1. Hf$_{0.5}$Zr$_{0.5}$O$_{2}$:Ga (Pca2₁, 6.25% cation-site substitution, 1.56% of O sites vacant for charge balance), (111) film, 0% biaxial strain, one Hf$_{15}$Zr$_{15}$Ga$_{2}$O$_{63}$ SQS: r2SCAN+rVV10 mean Born effective charge of Ga 3.49 e, mean Born effective charge of Hf 5.21 e, mean Born effective charge of Zr 5.30 e, mean Born effective charge of O -2.61 e